Simulation summary

rhombohedral cesium zinc arsenide Cs<sub>4</sub>ZnAs<sub>2</sub> (R-3m), (11-20) surface, t<sub>film</sub> = 15.4 Å by r²SCAN -> surface energy per unit area 0.24 J/m²
monoclinic In<sub>5</sub>Ga<sub>2</sub>As<sub>2</sub>Sb<sub>5</sub> (Cm), point defect Ge<sub>In</sub> (site 3 of 5), 1 out of 15 by r²SCAN -> D(E) averaged from about 0.4 eV below to about 0.4 eV above E<sub>F</sub> 0.104 states/eV per atom
rhombohedral intermetallic Au<sub>2</sub>AgCuIn (R3m) by r²SCAN -> enthalpy of formation 0.07 eV/atom
FeTi2Si2 (P4/mbm), (100) surface, 12.0 Å film by BEEF-vdW -> D(E) averaged from about 0.2 eV below to about 0.2 eV above E<sub>F</sub> 0.751 states/eV per atom, spin polarization near the Fermi level -6.50 %, maximum local spin moment 2.013 μ_B
SrZrGeO5 (C2/c), neutral O vacancy (site 1 of 3), 32-atom cell by HSE -> calculated widest band gap in the vicinity of the Fermi level 4.443 eV, calculated E<sub>gap</sub> (HOMO-LUMO) 1.110 eV
Ba₂NdCu₂NbO₈ (P4/mmm) by HSE -> maximum local spin moment 2.922 μ_B; vs experiment: Ba2NdCu2NbO8 (phase not stated): ordered moment 0.74 μB (powder, for Nd, along c, saturation moment, neutron diffraction)
Pd5Sn (R32), Li substituting for Pd (next to 10 Pd and 2 Sn), 1 in 20 by r²SCAN -> D(E) averaged from about 0.4 eV below to about 0.4 eV above E<sub>F</sub> 0.621 states/eV per atom
Sc3Cu2Zn (P-3m1) by vdW-DF2 -> D(E) averaged from about 0.4 eV below to about 0.4 eV above E<sub>F</sub> 0.964 states/eV per atom